DFT results

r²SCAN+rVV10 predicts that Br6 Cs2 Mn1 Sr1 (P$\bar{3}$m1) has a largest local magnetic moment (spin contribution) of 4.607 μ_B.